compound, symmetry, system, experiment, theory, remark, result
Ca1 Sn2 Te3, P-3m1, "+2% biaxial strain in (0001), no Poisson relaxation", -, PET-OMat-S (machine-learned potential), -, energy difference ΔE with respect to the unstrained lattice 6.855 meV per atom; mean in-plane normal stress in the tension-positive convention 1.576 GPa
Mo1 Nb1 S4, R3m, at p = 3 GPa, -, rev-vdW-DF2, "doubtful: the average over energy may be far from the value at the Fermi level itself, and can even change the other way", density of states N(E) averaged over approximately E_F ± 0.2 eV 0.429 states/eV per atom
As1 Cd1 Ga1 Se1, R3m, -, -, vdW-DF2, -, incompressibility 40 GPa
GaIn5As3Sb3, Pmm2, -, -, PBEsol, -, density 5.625 g/cm^3; mean NN distance 2.642 angstrom; a-axis lattice constant 4.408 angstrom; lattice constant b 13.26 angstrom; c-axis length 6.231 angstrom; mean bond length between the As site and its 4 nearest neighbours 2.655 angstrom
Cd1 Pb4 S5, I4/mmm, -, -, evGW@r2SCAN, -, theoretical band gap E_g 1.3 eV
Hf2Pt3Si4, P-3m1, -, -, SCAN, -, R at 589 nm 42.84 %; refractive index at 589 nm 3.532; 589 nm extinction coefficient 2.044; refractive index at 193 nm 2.145; 193 nm extinction coefficient 1.940
quaternary Heusler CrFeCoGe, -, "+1.6% biaxial strain in (001), no Poisson relaxation", -, PBEsol, -, theoretical band gap E_g 0.0 eV
C4 Ir5 Ru1 Ta2, I4/mmm, -, -, r²SCAN, -, cell volume per atom 12 Å3/atom
ferrous disulfide, Pnnm, same cell size and shape as FeSe₂, -, PBEsol, -, min. optical phonon freq. at Γ (imag. as negative) 160.7 1/cm
Mo1 Ni7, P-6m2, -, -, EAM (force field), -, incompressibility 151 GPa
C1 N2 O1 Se2, P2₁2₁2₁, at p = 2 GPa, -, HSE06+D3(BJ), -, theoretical band gap E_g 1.5 eV
As2O3, R3m, -2% uniaxial strain along [1-100], "unstrained As2O3 (monoclinic, P21/c): band gap = 4.0 eV", HSE06+D3, -, theoretical minimum direct band gap 4.688 eV; directionally averaged hole effective mass (harmonic mean) 1.234 m₀; energy difference ΔE with respect to the unstrained lattice 3.114 meV per atom; tension-positive uniaxial stress -2.588 GPa
Al3 Hf2 Ti2, P6/mmm, -, -, LAK, -, density of states N(E) averaged over approximately E_F ± 0.2 eV 0.404 states/eV per atom
double perovskite Cs₂NaYbCl₆, -, "biaxial ε_∥ = +1.2%, (001) plane", -, PBEsol, -, conduction-band effective mass 0.77 m₀
Sn2H2Cl4, P21/c, -, -, rVV10, -, theoretical band gap E_g 2.8 eV
H7 N1 S1 Si2, Cc, "biaxial ε_∥ = -0.75%, (001) plane", -, r2SCAN+rVV10, "doubtful: the cells may differ in a second way, such as a distortion that only some of them made, so their differences needn't come from the stated change", conduction-band effective mass 0.82 m₀